{"formula": "bare NiSi(010), in the setting Pnma, whose b is the shortest axis", "case": "I atom (bonded to Si, and to Si of the surface) of intact adsorbed SiI4, coverage 0.89 per nm²", "xc": "r2SCAN on r2SCAN+rVV10 geometries", "remark": "the thin slab distorts; the surface is metastable, as it has a lower form; partly dissociated, with a bond stretched by over 18%; at best metastable, as a reacted form is lower", "net Bader charge of the iodine atom in the ground state [e]": -0.35, "net Bader charge of the core-ionized iodine atom, core-hole charge included [e]": 0.03, "adsorbate's uptake of Bader electrons in response to core ionisation (overstates the charge transfer)": 0.76}